[RPA@r²SCAN] Sr2NaAuO4 (P4/mmm): formation energy = -2.00 eV atom⁻¹
[PET-OMAD-S (machine-learned potential)] tetragonal TaCaN2 (I41/amd): bulk modulus K = 209 GPa
[r²SCAN+rVV10] tetragonal PdNiBaP4 (I-4m2): formation energy = -0.75 eV atom⁻¹
[DFT (PBEsol)] Mg2SnSiN4 (I-4), -4.5% biaxial strain in the (001) plane: total energy per atom referenced to zero strain = 26.47 meV atom⁻¹, average in-plane stress (tensile positive) = -8.311 GPa